Calculated properties

We ran rev-vdW-DF2 on MoBr4 on the Si-terminated (110) surface of Mo3Si precovered with 17.7 Mo/nm² (surface cell area 1.35 nm²) (remark: an adsorbed state may be short-lived; it may split as it lands) and found that its shortest adsorbate-surface Mo-Mo bond length is 2.35 Å, its shortest Br–Mo bond length between adsorbate and surface is 2.67 Å and its length of the longest Mo-Br bond within the adsorbed species is 2.78 Å.

We ran rev-vdW-DF2 on MoBr on Br/Mo(110) at an Br precoverage of 6.2 atoms/nm² (surface cell area 1.12 nm²) (remark: an adsorbed state may be short-lived) and found that its shortest adsorbate-surface Mo-Mo bond length is 2.45 Å and its intramolecular Mo–Br bond length of the adsorbed species is 2.47 Å.